[DFT-LDA] CaScSe2 (R-3m), (10-10) surface, 4.5 Å film: density of states within about 0.2 eV of the Fermi level = 0.783 states/eV per atom
[HSE12] ordered PbS0.75Se0.25 (Pmmn), (100)-oriented surface, 10.5 Å film: electron affinity = 4.06 eV